{"formula": "triclinic Fe1 Ge1 Si30", "sg": "P1", "case": "magnesium in an interstitial position (Mg(i))", "xc": "the study of a defect (r²SCAN, against HSE06's band edges)", "formation energy of the defect with the Fermi level at mid-gap, under growth conditions that favour it [eV]": 1.16, "formation energy of the interstitial with the Fermi level at midgap, referenced to the pure element [eV]": 0.63}
{"formula": "monoclinic Cu1 Ga1 O1 S1", "sg": "P2_1/c", "case": "bromine in an interstitial position (Br(i))", "xc": "the study of a defect (r²SCAN, against HSE06's band edges)", "formation energy of the defect with the Fermi level at mid-gap, under growth conditions that favour it [eV]": 1.93, "formation energy of the interstitial with the Fermi level at midgap, referenced to the pure element [eV]": 0.85}
{"formula": "MgZnSe2", "sg": "Pmn21", "case": "As on Se's site", "xc": "the study of a defect (r²SCAN+rVV10, against HSE06's band edges)", "formation energy of the defect with the Fermi level at mid-gap, under growth conditions that favour it [eV]": 0.76, "E_form (lowest-energy defect site, midgap EF, growth conditions favouring the defect) [eV]": 0.76}
{"formula": "tetragonal Cd1 Te2 Zn1", "sg": "I-42d", "case": "sodium-for-zinc substitution (Na(Zn))", "xc": "the study of a defect (r²SCAN+rVV10, against HSE06's band edges)", "formation energy of the defect with the Fermi level at mid-gap, under growth conditions that favour it [eV]": 0.58}
{"formula": "Pb5Zr2Ti3O15", "sg": "Pmm2", "case": "interstitial Ni", "xc": "the study of a defect (r²SCAN, against HSE06's band edges)", "formation energy of the defect with the Fermi level at mid-gap, under growth conditions that favour it [eV]": 0.60, "formation energy of the interstitial with the Fermi level at midgap, referenced to the pure element [eV]": 0.60}
{"formula": "Bi4SiSe7", "sg": "P-3m1", "case": "interstitial Li", "xc": "the study of a defect (r²SCAN+rVV10, against HSE06's band edges)", "formation energy of the defect with the Fermi level at mid-gap, under growth conditions that favour it [eV]": 0.01, "formation energy of the interstitial with the Fermi level at midgap, referenced to the pure element [eV]": -1.84}
{"formula": "tetragonal Bi3 O2 Se3", "sg": "I4/mmm", "case": "chlorine in an interstitial position (Cl(i))", "xc": "the study of a defect (r²SCAN+rVV10, against HSE06's band edges)", "formation energy of the defect with the Fermi level at mid-gap, under growth conditions that favour it [eV]": 1.65, "formation energy of the interstitial with the Fermi level at midgap, referenced to the pure element [eV]": -0.08}
{"formula": "orthorhombic Al4 Ga2 O10", "sg": "Pnnm", "case": "magnesium-for-aluminum substitution (Mg(Al))", "xc": "the study of a defect (r²SCAN, against HSE06's band edges, with one trapped carrier's self-interaction removed)", "formation energy of the defect with the Fermi level at mid-gap, under growth conditions that favour it [eV]": 0.45}